crystal	symmetry	system	method	remark	formation energy [eV]
NbLaBa₂O₆	R3̄, #148	neutral vacant barium site, 30-atom cell, from the pure elements	DFT-PBEsol	-	7.68
AlSc₂Si₂	Immm, #71	neutral vacant silicon site, 40-atom cell, from the pure elements	DFT-HSE06	doubtful: it includes the strain energy of another functional's geometry	1.93
MgZn2S3	P31m	neutral S vacancy (next to 2 Mg and 2 Zn), 36-atom cell, from the pure elements	DFT-HSE06	doubtful: it includes the strain energy of another functional's geometry	3.89
In2AlP3	Pm	neutral P-on-Al antisite (site 2 of 2), 24-atom cell, from the pure elements	DFT-HSE06	doubtful: it includes the strain energy of another functional's geometry	3.49
TiSnPtS6	Cm	neutral S vacancy (next to 2 Pt and 1 Ti), 27-atom cell, from the pure elements	r²SCAN+rVV10	-	1.98
rubidium hexatitanate (Rb₂Ti₆O₁₃)	C2/m, #12	neutral native oxygen interstitial, 42-atom cell, from the pure elements	SevenNet-l3i5 (machine-learned potential)	-	1.29
SnPd₆Cr	P4/mmm, #123	neutral vacant palladium site (next to 8 Pd and 4 Sn), 32-atom cell, from the pure elements	MACE-MPA-0 (machine-learned potential)	-	0.91
W₃HfN₂	P4mm, #99	neutral vacant nitrogen site (next to 4 Hf and 2 W), 24-atom cell, from the pure elements	DFT-HSE06	doubtful: it includes the strain energy of another functional's geometry	3.24
SbVO₄	I4₁md, #109	neutral vacant oxygen site (next to 1 Sb and 2 V), 24-atom cell, from the pure elements	DFT-PBEsol	-	3.51
B₅N₂PAs₂	Cm, #8	neutral vacant boron site (site 4 of 5), 30-atom cell, from the pure elements	r²SCAN+rVV10	doubtful: a reported test of magnetic order or of stability may not show what is said of it	0.58
Ta5BGe3	P63/mcm	neutral Ta vacancy (8-fold site), 36-atom cell, from the pure elements	SOGGA	doubtful: it includes the strain energy of another functional's geometry	1.25
MnPd14Au	P4/mmm	neutral Au-on-Pd antisite (site 3 of 5), 32-atom cell, from the pure elements	MACE-MPA-0 (machine-learned potential)	-	-0.15
HfBa₆O₈	Fm3̄m, #225	neutral native barium interstitial, 30-atom cell, from the pure elements	MACE-MPA-0+D3(BJ) (machine-learned potential)	-	0.18
Ni₂IrHf₅	Fmmm, #69	neutral vacant hafnium site (15-fold site), 32-atom cell, from the pure elements	DFT-PBEsol	-	2.91
Ti2Pt2SSe7	P3m1	neutral S-on-Se antisite (site 4 of 7), 36-atom cell, from the pure elements	HSE06+D3(BJ)	doubtful: it includes the strain energy of another functional's geometry	-0.09
ordered Cd₀.₁₂₅Hg₀.₅Zn₀.₃₇₅S	P3m1, #156	neutral vacant mercury site (site 2 of 4), 48-atom cell, from the pure elements	DFT-PBEsol	-	2.08
IrFeTiHf	F4̄3m, #216	neutral vacant hafnium site, 32-atom cell, from the pure elements	DFT-r2SCAN	doubtful	3.73
Cs3SnPSe7	P-1	neutral Cs vacancy (9-fold site), 24-atom cell, from the pure elements	DFT-r2SCAN	doubtful: it includes the strain energy of another functional's geometry	3.88
AlInZn₃Se₆	R3, #146	neutral vacant selenium site (next to 1 Al, 1 In and 1 Zn), 33-atom cell, from the pure elements	DFT (LDA)	doubtful: it includes the strain energy of another functional's geometry	2.54
Mg2CdZn4O7	R3m	neutral Zn vacancy (site 1 of 4), 42-atom cell, from the pure elements	rMS-RPBEl	doubtful: it includes the strain energy of another functional's geometry	5.32
ordered Sn₀.₄₃₇₅Si₀.₅₆₂₅	Cm, #8	neutral tin-on-silicon antisite (site 2 of 9), 48-atom cell, Si-rich	DFT-r2SCAN	-	-0.31
LaBaNO	Pmc2₁, #26	neutral fluorine interstitial defect, 32-atom cell, from the pure elements	DFT-r2SCAN	-	-4.53
Sc₂Ba₃Sb₄	C2/m, #12	neutral vacant barium site (12-fold site), 36-atom cell, from the pure elements	MACE-MPA-0 (machine-learned potential)	-	2.42
ordered ZnSe₀.₅Te₀.₅	R3m, #160	neutral zinc-on-tellurium antisite, 28-atom cell, from the pure elements	DFT-r2SCAN	-	3.62